r²SCAN gives triclinic Er2(SeO3)3 (P-1, No. 2) a heat of formation of -2.06 eV atom⁻¹.
r²SCAN gives rhombohedral Na3Ag3W2O6F6 (R-3, No. 148) a heat of formation of -2.21 eV atom⁻¹.
r²SCAN gives rhombohedral Zn2AlCr3Se8 (R-3m, No. 166) a heat of formation of -0.89 eV atom⁻¹.
r²SCAN predicts that orthorhombic ordered Ba0.5Sr0.5Ga2O4 (Imm2, No. 44) has a heat of formation of -2.47 eV atom⁻¹.
r²SCAN predicts that pyrochlore Er2Sn2O7 has a heat of formation of -2.87 eV atom⁻¹.
r²SCAN predicts that rhombohedral Ga7S10 (R32, No. 155) has a heat of formation of -0.80 eV atom⁻¹.
r²SCAN gives triclinic IrP3O9 (P-1, No. 2) a heat of formation of -1.94 eV atom⁻¹.
r2SCAN+U gives orthorhombic Ca2AlCrO5 (Ima2, No. 46) a heat of formation of -3.11 eV atom⁻¹.